Compound  Space group  System  Method  Remark  Result
Ba1 Cr1 O6 Se1  C2  Ne_i[0], supercell of 27 atoms  r2SCAN  -  maximum change in position of a host atom 0.048 Å
Ba3 Ge2 In2  Immm  (100) surface plane, thickness t = 11.2 Å  HSE06  -  WF 3.22 eV
Bi7 La3  Cmmm  -  HISS  -  DOS near EF (about ±0.2 eV) 0.434 states/eV per atom
Nb1 Ta4 W5  P4/mmm  Sn_Nb, 1 out of 4  r2SCAN  -  DOS near EF (about ±0.4 eV) 0.723 states/eV per atom
As2 Cs1 K1 Zn2  P-3m1  (11-20) surface plane, thickness t = 4.2 Å  r2SCAN+D4+SOC  doubtful: it includes the strain energy of another functional's geometry  E_surf 0.43 J m-2
Ruddlesden-Popper dibarium stannate  I4/mmm  Pd_Sn, 1 out of 5  HSE06  -  calculated maximum gap around the Fermi energy 3.269 eV; calculated E_gap (HOMO-LUMO) 3.269 eV
Ba2AuN2  P-1  neutral N vacancy, 30-atom cell, from the pure elements  r2SCAN  -  formation enthalpy 0.90 eV
MgSc2Hf  P4/mmm  neutral Mg-on-Sc antisite, 48-atom cell, from the pure elements  r2SCAN+rVV10+SOC  doubtful: it includes the strain energy of another functional's geometry  formation enthalpy 0.15 eV
Pd2Ga2Al  P-3m1  -  r2SCAN  -  length of lattice vector a 4.235 Å; c-axis lattice parameter 5.157 Å; ρ_calc 7.862 g/cc; average nearest-neighbor distance 2.534 Å; average distance from Al to its 6 nearest neighbors 2.566 Å
Fe1 Pd1 Si2 Y1  I-4m2  -  SevenNet-l3i5 (machine-learned potential)  -  compression modulus 128 GPa
Ir2 Sn2 Zn1  P-3m1  (10-11) surface plane, thickness t = 12.4 Å  HSE06  -  WF 4.63 eV
Al6 As1 N5  P31m  -  r2SCAN  -  cell volume per atom 11.9 Å³/atom
NaSnF2Br  P21/m  -  r2SCAN  -  cell volume per atom 20.7 Å³/atom
Mg3 Ni7 Rh1 Y1  Cm  Ca_Mg (next to 1 Mg, 9 Ni, 3 Rh and 3 Y), 1 out of 9  r2SCAN  -  DOS near EF (about ±0.4 eV) 0.881 states/eV per atom
Sc4AgCu  P4/mmm  -  PET-OMat-S (machine-learned potential)  without LO-TO splitting  highest phonon wavenumber at q = 0 (without LO–TO splitting) 190 cm^-1
lead tetraborate  Pmn21  P_O (site 1 of 4), 1 out of 28  B3PW91  -  calculated maximum gap around the Fermi energy 2.091 eV; calculated E_gap (HOMO-LUMO) 2.091 eV; net magnetic moment of the simulation cell (spin only) 1 Bohr magnetons; maximum site-projected spin moment 0.377 Bohr magnetons
Co3 Ru3 Ti1 W1  P-4m2  Zr_Ti, 1 out of 4  OFR2  -  DOS near EF (about ±0.4 eV) 1.103 states/eV per atom
Ge1 Ti1 Zr1  I4/mmm  (001) surface plane, thickness t = 22.3 Å  PBEsol  -  WF 3.28 eV
As1 S2 Y3  Immm  (100) surface plane, thickness t = 3.9 Å  PBEsol  -  WF 2.84 eV
Ti3Nb2C2N3  I4/mmm  (110) surface, 8.6 Å film  PBEsol  -  E_surf 1.59 J m-2
CrRh3  Pm-3m  Cd substituting for Rh, 1 in 24  OFR2  doubtful: it includes the strain energy of another functional's geometry  substitution energy 0.88 eV
Al3 As2 In1 Sb2  R3m  (11-20) surface plane, thickness t = 8.5 Å  r2SCAN+D3(BJ)-ATM  -  calculated band gap 1.21 eV
Ge3 Si3 Ta2 Ti1  C2  (001) surface plane, thickness t = 6.7 Å  PET-OMat-S (machine-learned potential)  -  E_surf 1.76 J m-2
Ga2 In2 S1 Se3  Pm  -  r2SCAN+D3(BJ)  -  cell volume per atom 26.2 Å³/atom
Al4 Ir3 La2 Pd1  P-4m2  Pt_Pd, 1 out of 4  PBEsol  -  substitution energy -0.51 eV
In2 Ir2 Sr1  P4/nmm  (100) surface plane, thickness t = 9.0 Å  TASK  -  DOS near EF (about ±0.2 eV) 0.519 states/eV per atom
Be1 S2 Zn1  Pmn21  (100) surface plane, thickness t = 10.8 Å  SCAN  -  calculated band gap 3.58 eV
Pb2 S3 Sn1  Immm  (100) surface plane, thickness t = 4.1 Å  r2SCAN  -  average nearest-neighbor distance 2.654 Å; slab thickness between the outermost nuclei 2.124 Å; min. internuclear distance 2.606 Å
LiLaSn2  Cmcm  (001) surface, 11.3 Å film  r2SCAN  -  average nearest-neighbor distance 2.883 Å; slab thickness between the outermost nuclei 10.14 Å; min. internuclear distance 2.571 Å
As1 S1 U1  I4/mmm  V_As[0], supercell of 30 atoms  PBEsol  -  avg. 1NN radial relaxation around the defect (+ outward, − inward) -0.063 Å; maximum change in position of a host atom 0.171 Å
Mo11 V1  Immm  (001) surface plane, thickness t = 19.8 Å  LDA  -  DOS near EF (about ±0.2 eV) 0.704 states/eV per atom
Al2 C1 S1  I-42d  -  HSE06  -  electron effective mass m* 0.31 m_0